Simulation summary

insertion channel of the gas-phase SiH₂ + SiH₂(CH₃)₂ reaction leading to CH₃SiH(CH₃)SiH₃; transition-state theory with Eckart tunneling on PW6B95-D3(BJ)//ωB97X-D3(BJ) (remark: the same calculation in ωB97M-V missed its lab check on rates; in ωB97M-V at 300 °C it's limited by collisions, so only an upper bound; a lower saddle may exist; overstated, as the saddle lies below the reactants; may be far slower at low pressure); log10 of the bimolecular rate constant in cm³/(molecule·s) at 100 °C (high-pressure limit): -9.3; log10 of the bimolecular rate constant in cm³/(molecule·s) at 200 °C (high-pressure limit): -9.3; log10 of the bimolecular rate constant in cm³/(molecule·s) at 300 °C (high-pressure limit): -9.2; log10 of the bimolecular rate constant in cm³/(molecule·s) at 400 °C (high-pressure limit): -9.2
TiN(111) + 1 ML O (next-layer N sites) + 1/3 ML H (on O), reaction O-[C5H13O2Si]* + MoO2Cl2 → O-MoO2Cl* + [C5H13O2Si]Cl at a full inhibitor layer of trimethoxy(propyl)silane (bound by Si(nPr)(OMe)3 + H* → SiC5H13O2* + CH4O; 1.8 per nm²), lateral cell area 1.62 nm², under 10 Pa of gas; transition-state theory on rev-vdW-DF2//r²SCAN+rVV10 (remark: not checked against measurements; a surface atom is drawn up, over an unknown barrier; from a constrained structure, not a true saddle; other bonds change too; the adsorbed precursor is ionized, so this holds only at about one per cell; with estimated vibrations); log10 of the net rate per site in s⁻¹ at 250 °C, for this reaction in the absence of competing ones: -5.1; log10 of the net rate per site in s⁻¹ at 400 °C, for this reaction in the absence of competing ones: -4.1; log10 of the net rate per site in s⁻¹ at 550 °C, for this reaction in the absence of competing ones: -3.5